* cubic CdS4Tb2 in Fd-3m: r2SCAN K_0 68 GPa
* rhombohedral LiSbTe2 in R-3m: r2SCAN+rVV10 crystal density 5.68 g/cc, E_hull (compound itself excluded from the hull) 21 meV/atom, cohesive energy per atom 2.86 eV per atom
* W3S14 in P3: HSE06+D3 enthalpy of formation -0.43 eV per atom
* orthorhombic Ni4PrRu in Cmmm: r2SCAN enthalpy of formation -0.15 eV per atom
* orthorhombic O6Sr3Zr2 in Cmc21: r2SCAN K_0 97 GPa
* monoclinic Mg2MoN3 in C2/m: r2SCAN enthalpy of formation -0.87 eV per atom
* monoclinic CaCd2MgS4 in Pc: r2SCAN+rVV10 volume 25.6 Å³/atom
* MnGa6 in P21/m: r2SCAN max. atomic moment 2.87 μ_B, μ_0M 0.00 T, magnitude of the spin polarization at the Fermi level 0.00 %, ferromagnetic stabilization energy relative to the lowest competing magnetic order -70 meV per magnetic atom
* cubic Li17N16Zn15 in I-43m, neutral N-site vacancy: r2SCAN ΔM_tot per vacancy 0.00 μ_B
* cubic Cu5Zr in F-43m, (111) face: r2SCAN (remark: on the second side of (111), nearest to Cu) r2SCAN final-state (FS) energy of CH4 split into neighbouring adsorbates -0.43 eV
* trigonal Mg2Sb2Sr7Te6 in P-3m1: r2SCAN+rVV10 enthalpy of formation -1.67 eV per atom
* Sc5ZrN4 in C2/m: r2SCAN modulus of rigidity (G) 108 GPa, elastic modulus 262 GPa
* hexagonal Al3BC in P63/mmc, (10-10) face: r2SCAN IP 3.88 eV
* cubic Au15In16Th16 in I-43m: r2SCAN net magnetic moment μ 0.00 μB/atom
* triclinic Mn4O19Rh6 in P-1, (012) face: r2SCAN surface formation energy 1.52 J m⁻²
* monoclinic Mg4O32PbSn3Te2Zn14 in C2: r2SCAN net magnetic moment μ 0.00 μB/atom